Simulation summary

1. MnTiO4 in Cmmm: r2SCAN ΔH_f -2.65 eV per atom
2. LiIn3AlGeSb3 in Pmn21: r2SCAN ΔH_f -0.25 eV per atom